## In-Ga-Zn oxide (amorphous, 10:1:1 metal atomic ratio), In atom (bonded to 6 O; to 5 O without the defect; 3.97 Å from the defect) at interstitial H (charge -1; as a hydroxyl; nearest metals In at 2.4 Å, In at 2.5 Å, In at 2.6 Å, In at 2.7 Å and In at 2.9 Å)
r2SCAN results
remark: not checked against measurements; a learned potential made the glass; the structure isn't a minimum in HSE06; it may ionize in a larger cell; metals trap two of the electrons, and in HSE06 such forms are almost never as stable as charge +1; includes a lasting rearrangement of the glass; without the cell's charged background, about 0.2 eV higher per unit of positive charge; with the core hole its sign may differ
initial-state In 1s binding-energy shift (relative to its element's mean in the defect-free film): -0.14 eV
initial-state In 1s binding-energy shift (relative to the same atom without the defect): -0.27 eV

## amorphous InGaZnO4 of low density (5.24 g/cm³), In atom (with a share of the trapped electrons; neighbours O at 2.06, 2.21, 2.23, 2.31 and 2.33 Å; nearest metal In at 2.74 Å; 2.71 Å from the defect) at interstitial H (charge -1; as a hydroxyl; nearest metals Zn at 2.6 Å, In at 2.7 Å, In at 2.7 Å, Ga at 3.0 Å and Ga at 3.3 Å)
r2SCAN results
remark: not checked against measurements; a learned potential made the glass; metals trap two of the electrons, and in HSE06 such forms are almost never as stable as charge +1; includes a lasting rearrangement of the glass; without the cell's charged background, about 0.2 eV higher per unit of positive charge; with the core hole its sign may differ
initial-state In 1s binding-energy shift (relative to its element's mean in the defect-free film): 0.01 eV
initial-state In 1s binding-energy shift (relative to the same atom without the defect): 0.18 eV

## amorphous In-Ga oxide (In:Ga = 1:1), In atom (neighbours O at 2.09, 2.15, 2.17 and 2.24 Å; H at 1.90 Å; nearest metal In at 3.21 Å; 1.9 Å from the defect) at an O vacancy holding one H (charge -1; as H on metal; the missing O was bonded to 4 In; nearest metals In at 2.1 Å, In at 2.3 Å, In at 2.3 Å, In at 2.6 Å and Ga at 3.1 Å)
r2SCAN results
remark: not checked against measurements; a learned potential made the glass; it may ionize in a larger cell; metals trap two of the electrons, and in HSE06 such forms are almost never as stable as charge +1; without the cell's charged background, about 0.2 eV higher per unit of positive charge; with the core hole its sign may differ
initial-state In 1s binding-energy shift (relative to its element's mean in the defect-free film): 0.22 eV
initial-state In 1s binding-energy shift (relative to the same atom without the defect): 0.17 eV

## a-InGaO (In:Ga = 3:1), In atom (bonded to 6 O; 2.96 Å from the defect) at interstitial H (charge -1; as H on metal; nearest metals In at 1.7 Å, Ga at 2.3 Å, In at 3.0 Å, Ga at 3.2 Å and Ga at 3.2 Å)
r2SCAN results
remark: not checked against measurements; a learned potential made the glass; the structure isn't a minimum in HSE06; usually not the lowest form at this charge; includes a lasting rearrangement of the glass; without the cell's charged background, about 0.2 eV higher per unit of positive charge; with the core hole its sign may differ
initial-state In 1s binding-energy shift (relative to its element's mean in the defect-free film): 0.38 eV
initial-state In 1s binding-energy shift (relative to the same atom without the defect): 0.18 eV

## amorphous In-Zn oxide (In:Zn = 5:1), In atom (bonded to 5 O; 2.68 Å from the defect) at interstitial H (charge -1; as a hydroxyl; nearest metals In at 2.7 Å, In at 2.8 Å, In at 2.8 Å, In at 2.8 Å and In at 2.9 Å)
r2SCAN results
remark: not checked against measurements; a learned potential made the glass; metals trap two of the electrons, and in HSE06 such forms are almost never as stable as charge +1; includes a lasting rearrangement of the glass; without the cell's charged background, about 0.2 eV higher per unit of positive charge; with the core hole its sign may differ
initial-state In 1s binding-energy shift (relative to its element's mean in the defect-free film): 0.35 eV
initial-state In 1s binding-energy shift (relative to the same atom without the defect): -0.05 eV

## a-InZnO (In:Zn = 2:1), In atom (bonded to 5 O; to 6 O without the defect; 3.30 Å from the defect) at interstitial H (charge -1; as H on metal; nearest metals Zn at 1.7 Å, In at 2.0 Å, Zn at 2.7 Å, In at 2.8 Å and In at 3.2 Å)
r2SCAN results
remark: not checked against measurements; a learned potential made the glass; usually not the lowest form at this charge; without the cell's charged background, about 0.2 eV higher per unit of positive charge; with the core hole its sign may differ
initial-state In 1s binding-energy shift (relative to its element's mean in the defect-free film): -0.27 eV
initial-state In 1s binding-energy shift (relative to the same atom without the defect): -0.09 eV

## In-Ga-Zn oxide (amorphous, 2:1:1 metal atomic ratio), In atom (bonded to 5 O; 3.71 Å from the defect) at interstitial H (charge +1; as a hydroxyl; nearest metals In at 2.7 Å, In at 2.7 Å, In at 2.8 Å, In at 3.2 Å and Ga at 3.4 Å)
r2SCAN results
remark: not checked against measurements; a learned potential made the glass; without the cell's charged background, about 0.2 eV higher per unit of positive charge; with the core hole its sign may differ
initial-state In 1s binding-energy shift (relative to its element's mean in the defect-free film): 0.37 eV
initial-state In 1s binding-energy shift (relative to the same atom without the defect): 0.13 eV

## non-crystalline In$_2$O$_3$, In atom (bonded to 6 O; to 5 O without the defect; 3.10 Å from the defect) at an O vacancy (charge 0; the missing O was bonded to 4 In; nearest metals In at 1.8 Å, In at 2.2 Å, In at 2.9 Å, In at 3.0 Å and In at 3.1 Å)
r2SCAN results
remark: not checked against measurements; a learned potential made the glass; it may ionize in a larger cell; includes a lasting rearrangement of the glass; with the core hole its sign may differ
initial-state In 1s binding-energy shift (relative to its element's mean in the defect-free film): 0.12 eV
initial-state In 1s binding-energy shift (relative to the same atom without the defect): 0.17 eV

## In-Ga-Zn oxide (amorphous, 2:3:1 metal atomic ratio), In atom (neighbours O at 2.06, 2.10, 2.14, 2.33 and 2.54 Å; nearest metal Ga at 3.12 Å; 3.83 Å from the defect) at an O vacancy (charge +2; the missing O was bonded to 2 In, 1 Ga and 1 Zn; nearest metals Ga at 1.7 Å, Zn at 2.1 Å, In at 2.4 Å, In at 2.5 Å and In at 3.5 Å)
r2SCAN results
remark: not checked against measurements; a learned potential made the glass; includes a lasting rearrangement of the glass; without the cell's charged background, about 0.2 eV higher per unit of positive charge; with the core hole its sign may differ
initial-state In 1s binding-energy shift (relative to its element's mean in the defect-free film): 1.00 eV
initial-state In 1s binding-energy shift (relative to the same atom without the defect): 1.03 eV

## In-Ga-Zn oxide (amorphous, 1:1:2 metal atomic ratio), In atom (bonded to 6 O; 3.39 Å from the defect) at interstitial H (charge -1; as H on metal; nearest metals Ga at 1.7 Å, In at 1.9 Å, Zn at 2.7 Å, In at 3.1 Å and Zn at 3.2 Å)
r2SCAN results
remark: not checked against measurements; a learned potential made the glass; usually not the lowest form at this charge; without the cell's charged background, about 0.2 eV higher per unit of positive charge; with the core hole its sign may differ
initial-state In 1s binding-energy shift (relative to its element's mean in the defect-free film): -0.14 eV
initial-state In 1s binding-energy shift (relative to the same atom without the defect): 0.10 eV

## a-InGaO (In:Ga = 2:1), In atom (bonded to 6 O; 3.98 Å from the defect) at an O vacancy holding one H (charge +1; as H on metal; the missing O was bonded to 1 In and 2 Ga; nearest metals Ga at 2.1 Å, Ga at 2.5 Å, In at 3.1 Å, Ga at 3.2 Å and Ga at 3.6 Å)
r2SCAN results
remark: not checked against measurements; a learned potential made the glass; without the cell's charged background, about 0.2 eV higher per unit of positive charge; with the core hole its sign may differ
initial-state In 1s binding-energy shift (relative to its element's mean in the defect-free film): -0.01 eV
initial-state In 1s binding-energy shift (relative to the same atom without the defect): 0.04 eV

## In-Ga-Zn oxide (amorphous, 2:2:1 metal atomic ratio), In atom (bonded to 6 O; 2.79 Å from the defect) at interstitial H (charge -1; as H on metal; nearest metals In at 1.9 Å, In at 2.0 Å, In at 2.8 Å, In at 3.1 Å and In at 3.4 Å)
r2SCAN results
remark: not checked against measurements; a learned potential made the glass; usually not the lowest form at this charge; without the cell's charged background, about 0.2 eV higher per unit of positive charge; with the core hole its sign may differ
initial-state In 1s binding-energy shift (relative to its element's mean in the defect-free film): -0.20 eV
initial-state In 1s binding-energy shift (relative to the same atom without the defect): 0.23 eV